hexagonal Ho2NiAs2 in P63/mmc was studied in r2SCAN (remark: 4f moments left out), where its magnetic moment equals 0.00 μB/atom.

K2P3 in Fddd was studied in r2SCAN, where its magnetic moment equals 0.00 μB/atom.

cubic Gd3Ni6Si2 in Im-3m was studied in r2SCAN, where its magnetic moment equals 0.00 μB/atom.

β-magnesium arsenide was studied in r2SCAN+rVV10, where its magnetic moment equals 0.00 μB/atom.

Within optB86b-vdW, trigonal Bi4GeTe7 in P-3m1 is found to have a magnetic moment of 0.00 μB/atom.

Within PBEsol, tetragonal YZrSn in P4/nmm is found to have a magnetic moment of 0.00 μB/atom.

monoclinic InSb3Se6 in P21/m was studied in r2SCAN+rVV10, where its magnetic moment equals 0.00 μB/atom.

cubic silver (Ag) in Fm-3m was studied in r2SCAN, where its magnetic moment equals 0.00 μB/atom.

monoclinic Tl2PbZrSe4 in C2/c was studied in r2SCAN, where its magnetic moment equals 0.00 μB/atom.

Within r2SCAN+rVV10, CrO(PO4) in P4/n is found to have a magnetic moment of 0.14 μB/atom.

Within HSE06+D3, tetragonal ordered Hg0.75Zn0.25Te in I-42m is found to have a magnetic moment of 0.00 μB/atom.

Gd2Ni3 in Cmce was studied in r2SCAN, where its magnetic moment equals 2.93 μB/atom.